crystal  symmetry  case  functional  remark  result
monoclinic HfO2  -  pair made of an O vacancy and Zr substituting for Hf, on O bonded to 3 Hf at 2.08 Å on average, magnetization 0 μB per cell at charge +2 and 1 μB per cell at charge +1  HSE  such values missed their lab check  relaxation energy (charge +2, from the geometry of charge +1) 1.22 eV; Huang Rhys factor (charge +2, from the geometry of charge +1) 37; effective phonon energy (charge +2, along the +2/+1 configuration coordinate) 27 meV; relaxation energy (charge +1, from the geometry of charge +2) 1.20 eV; Huang Rhys factor (charge +1, from the geometry of charge +2) 36; effective phonon energy (charge +1, along the +2/+1 configuration coordinate) 28 meV
beta-Si3N4  P63/m  Se on N's site, on the N site with 3 Si neighbours at a mean 1.73 Å, net spin 1 μB at charge 0 and 0 μB at charge -1  r²SCAN  one charge is never the lowest (negative U); such values missed their lab check  relaxation energy (charge 0, from the geometry of charge -1) 1.21 eV; Huang Rhys factor (charge 0, from the geometry of charge -1) 26; effective phonon energy (charge 0, along the 0/-1 configuration coordinate) 41 meV; relaxation energy (charge -1, from the geometry of charge 0) 1.31 eV; Huang Rhys factor (charge -1, from the geometry of charge 0) 26; effective phonon energy (charge -1, along the 0/-1 configuration coordinate) 46 meV